DFT results

Boltzmann equation in r²SCAN+rVV10 predicts that Zr3Te2S4 (space group P3m1) (remark: without scattering by electrons) has a κ_lat anisotropy (most conductive over least conductive direction) at T = 300 K in r2SCAN with a dispersion correction of 13.7, a minimum principal component of κph(300 K) from the BTE at the r²SCAN level of 0.83 W/m·K and a Tr(κL)/3 at 300 K from DFT (r2SCAN) and the Boltzmann transport equation of 7.82 W/m·K.